bare Pd(111) surface, ordered monolayer of the phosphonic acid C10H6F17O3P (R-PO(OH)2 → RPO3H* + ½ H2, R = 1H,1H,2H,2H-perfluorodecyl), grafting density 3.05 molecules/nm², 1 per simulation cell; optB88-vdW on rev-vdW-DF2 geometries (remark: this kind of calculation missed its lab check; r2SCAN+rVV10's magnetism here may be an artefact; such changes were mostly too negative; noisy by about 0.05 eV); work function shift relative to the uncoated surface: 0.49 eV
TiC (Fm-3m, No. 225), decohesion between adjacent (111) planes, cleaved between atomic layers 1.25 Å apart, one surface C-terminated and the other Ti-terminated; DFT (r2SCAN) (remark: r2SCAN probably overstates the clean faces' magnetism); traction at a rigid opening displacement of 1.9 Å: 27.5 GPa; traction at a rigid opening displacement of 2.6 Å: 5.94 GPa
surface obtained by adding 21.5 H atoms per nm² to bare Mo(110), recoil ejection of Mo from the surface, out-of-plane outward kick to Mo, surface bonds 10 Mo-Mo and 4 Mo-H, 1.17 Å below the highest atom, 0.84 nm² cell, T 0 K; DFT (r2SCAN); mean length of its Mo-Mo bonds to the surface before the kick: 2.93 Å; mean molybdenum-hydrogen bond length to the surface before the kick: 1.90 Å; initial Bader charge of the Mo recoil atom: 0.52 e; avg. Bader charge (bonded H neighbors, pre-kick): -0.30 e; avg. Bader charge (bonded Mo neighbors, pre-kick): 0.27 e
HF adsorbed on the F-precovered (9.7 nm⁻²), Si-terminated (112) surface of tetragonal MoSi2, 1.24 nm² of surface per periodic cell; optB88-vdW//rev-vdW-DF2 (remark: the same calculation in rev-vdW-DF2 missed its lab check on clean surfaces; the surface itself rearranges; may include a further rebuilding of the surface); ΔE_ads (negative for stable adsorption): -0.35 eV; change in E_ads with respect to the pristine surface (positive = less strongly bound): -0.07 eV
AlAs (F-43m, No. 216), (111) biaxial tension, equal in-plane strains, zero out-of-plane normal stress; DFT (r2SCAN); average biaxial true stress at 0.8% equibiaxial strain: 1.34 GPa; average biaxial true stress at 2% equibiaxial strain: 3.21 GPa; average biaxial true stress at 4% equibiaxial strain: 5.99 GPa; average biaxial true stress at 6% equibiaxial strain: 8.32 GPa; average biaxial true stress at 8% equibiaxial strain: 10.2 GPa; average biaxial true stress at 10% equibiaxial strain: 11.7 GPa
a-InGaZnO4 (cooling rate 3 K/ps), Zn atom (neighbours O at 2.02, 2.04, 2.14 and 2.38 Å; H at 1.65 Å; nearest metal Ga at 2.82 Å; 1.65 Å from the defect) at an O vacancy with one H 2.3 Å away (charge -1; as H on metal; the missing O was bonded to 2 In and 1 Ga; the metals nearest to the vacant site are Ga at 1.4 Å, In at 1.8 Å, In at 2.2 Å, Ga at 3.3 Å and Zn at 3.5 Å); r2SCAN ΔSCF (remark: not checked against measurements; a learned potential made the glass; metals trap two of the electrons, and in HSE06 such forms are almost never as stable as charge +1; without the cell's charged background, about 0.2 eV higher per unit of positive charge); Zn 2p core-level shift (CLS) from the mean Zn binding energy in the pristine film: -0.02 eV
reaction AlH2(iPr-amd)* → AlH(iPr-amd)* + H* on Al/Cu-terminated θ-CuAl2(101), iPr-amd: N,N'-diisopropylacetamidinate; optB88-vdW//rev-vdW-DF2 (remark: the same calculation in rev-vdW-DF2 missed its lab check); intrinsic activation energy of the surface step, from the adsorbed reactant: 0.19 eV; transition-state energy referenced to the vapour-phase reactant: -1.20 eV
CuAu-type In0.5Ga0.5As, Te(As)–Be(Ga) pair, In and Ga in alternate (001) planes (the real alloy is mostly random), charge 0, atom: Te with 1 Be at 2.56 Å, 1 Ga at 2.72 Å and 2 In at 2.84 Å, part of the defect; HSE06 ΔSCF on r2SCAN geometries (remark: such values missed their lab check, which had only other elements; one k-point can split like atoms by about 0.3 eV); Te 3d binding energy minus that of tellurium substituting for arsenic in charge state +1: -0.31 eV
MoH3Cl···H2 precursor complex on the gas-phase protolysis pathway to MoH4 + HCl, triplet electronic state; ωB97M-V//ωB97X-D3(BJ) (remark: not checked against measurements); enthalpy at 298 K with respect to the infinitely separated reactants: -42.6 kJ/mol
Ge-alloyed polar Pca2₁ Hf0.75Zr0.25O2 with Ge on 3.12% of cation sites, fully relaxed, one Hf23Zr8GeO64 special quasirandom structure (SQS), single-domain, x_1 along the long axis and x_3 along P, with P referenced to fluorite; r2SCAN+rVV10 (remark: not checked against measurements); piezoelectric coefficient d33: -2.2 pm/V; piezoelectric coefficient d31: -4.0 pm/V; piezoelectric coefficient d32: -2.0 pm/V; piezoelectric coefficient d15: -3.8 pm/V; piezoelectric coefficient d24: 7.5 pm/V; d33,f (clamped film, along c): -3.93 pm/V
homogeneous gas reaction in which Ti(CH3)Cl3 and Al(C2H5)3 swap ligands to yield Ti(C2H5)Cl3 and Al(C2H5)2(CH3); ωB97X-D3(BJ); TS entropy at 298 K and 1 bar relative to separated reactants (singlet pathway, step 1 of 2): -199.5 J/(mol K); zero-point part of the activation enthalpy with respect to the separated reactants in step 1 of the 2-step singlet mechanism: 8.0 kJ/mol
antipolar orthorhombic Pbca ZrO2 with a gadolinium cation fraction of 12.5% and a compensating oxygen-vacancy concentration of 3.12% of O sites, 0% biaxial strain relative to the polar phase's (111) plane, lowest-energy orientation for this phase, one Zr28Gd4O62 SQS cell; HSE06 on r2SCAN+rVV10 geometries (remark: not checked against measurements; 4f levels left out); calculated E_gap (counting any defect levels): 5.22 eV
alpha-NbO2 (I41/a, No. 88), Na(i); r2SCAN with HSE06 band edges (remark: a lower state may be missing; a further charge may be stable); highest stable charge state: 1 e; lower limit of the stable charge states: 0.00 e
β-Si3N4 (P63/m, No. 176), Vac(N)–Al(Si) pair, nitrogen site having 3 silicon neighbours, mean distance 1.73 Å, excess of spin-up over spin-down worth 1 μB at charge +1 and 0 μB at charge 0; HISS (remark: one charge is never the lowest (negative U)); configuration-coordinate difference ΔQ between the q = +1 and q = 0 equilibrium geometries: 3.18 amu^½ Å; max. atomic displacement, +1/0: 0.41 Å
hydrogenated amorphous silicon, with 10% H (modelled as H12Si108), reaction Si-H + H2S → Si-SH + H2 of one molecule with one Si-H bond, at one 1.49 Å bond picked as typical, with the attacked Si bonded to 2 H and 2 Si, and the leaving H to 1 Si, at the transition state; r2SCAN+rVV10 (remark: a learned potential made the glass); imaginary frequency (rest of the glass fixed): 1046 cm^-1; Si(attacked)–H(leaving) distance: 1.67 Å; Si–S distance (attacked atom to the molecule's S): 2.52 Å; r(S_mol···H_transferred): 1.63 Å; H–H distance between the leaving and transferred atoms: 1.01 Å
AlP (F-43m) with Cd on 6.25% of the Al sites (1.5×10²¹ cm⁻³), periodic array of neutral dopants, at the undoped r2SCAN lattice, no spin-orbit coupling; TASK on r2SCAN geometries (remark: the same calculation in HSE06 missed its lab check); rigid-band optical mass of the undoped host at the same hole density: 0.653 mₑ; unscreened plasma frequency ħω_p (rigid-band model of the undoped host, same hole density): 1.79 eV
gas-phase dissociative ionization e⁻ + HNMe2 → NMe2⁺ (rearranged) + H + 2 e⁻, parent molecule: dimethylamine; ωB97M-V//ωB97X-D3(BJ); thermochemical threshold E_th(0 K): 9.68 eV
Sb at the Σ13 (320)[001] symmetric tilt grain boundary in fcc Cu, one solute atom per 0.69 nm²; DFT (r2SCAN) (remark: not checked against measurements); segregation energy to the free surface, referenced to a substitutional solute in bulk Cu, most favourable site on either fracture surface (negative favours segregation): -2.34 eV
H interstitial in amorphous In-Sb-O (In:Sb = 5:1), -1 charge state, OH with O bonded to In×3 (2.11/2.33/2.46 Å), d(H···O) = 1.7 Å to the next O; DFT (r2SCAN) (remark: a learned potential made the glass; this method's wavenumbers just missed their lab check); harmonic O-H stretching frequency: 3091 cm^-1; length of the O–H bond: 0.999 Å; q_Bader(H): 0.62 e
Ti-N scission by HF2⁻ at an oxidized Ti nitride surface (aqueous, cluster model Ti(OH)3-NHTi(OH)3), explicit solvation by 3 further H2O, 1 mol dm⁻³ etchant, mechanism in which the metal first coordinates the new ligand; ωB97M-V/SMD//B3LYP-D4 (remark: this method missed its lab check; includes the metal's uptake of water; the metal may hold too few waters; forms with a further bridge, which can be much lower, were left out); Gibbs free energy of association of the separated reactants into the reactant complex at 25 °C: -26.4 kJ/mol; ΔG‡(TS1) vs. separated reactants (Ti–F formation, 25 °C): -23.9 kJ/mol; Gibbs energy change at 25 °C from the separated reactants to the first intermediate (bond uncleaved, metal bearing a new group other than water): -59.2 kJ/mol; Gibbs free energy change ΔG on going from the separated reactants to the second TS (Ti–F bond formation) at 25 °C: -41.9 kJ/mol; ΔG(separated reactants → Ti-N cleavage TS3) at 25 °C: -73.2 kJ/mol
2H-MoS2 (P63/mmc, No. 194), O(S)–N(S) pair, 2H polytype, at the measured lattice, charge -1, C3v symmetry, local vibrational mode: the 3rd highest of 3, shared by the defect's N and O; DFT (PBEsol); wave number within the harmonic approximation: 520 cm^-1
wurtzite ZnO(10-10) face after fluorination to 11.9 F atoms per nm², surface Zn atom (bonded to O and F, and to C of the adsorbate; 0.1 Å below the adsorbate-free surface's top heavy atom) beside reacted InMe3 (split into C2H6In (on F and O) and CH3 (on Zn)), adsorbate coverage of 0.75 per nm²; r2SCAN on r2SCAN+rVV10 geometries (remark: the surface is metastable, as it has a lower form; other products may be lower); ground-state Bader charge of Zn: 1.04 e; final-state Bader charge of Zn, including the core-hole charge: 1.63 e
indium zinc oxide (amorphous, 1 In per 2 Zn), In atom (bonded to 5 O; 4.00 Å from the defect) at interstitial H (charge -1; as H on metal; nearest metals Zn at 1.6 Å, Zn at 1.7 Å, In at 2.8 Å, Zn at 2.8 Å and Zn at 3.3 Å); DFT (r2SCAN) (remark: such values missed their lab check, which had only other elements; a learned potential made the glass; usually not the lowest form at this charge); ¹¹⁵In C_Q: -109 MHz; quadrupole asymmetry parameter η: 0.80
Cu3Sn (Pmmn, No. 59), D0a, axes ordered b < c < a, shear system (010)[100] with the remaining five stress components relaxed; DFT (r2SCAN); minimum phonon frequency over q-points commensurate with a small supercell at a shear strain of 14% (excluding acoustic modes at Γ, imaginary given as negative): 1.72 THz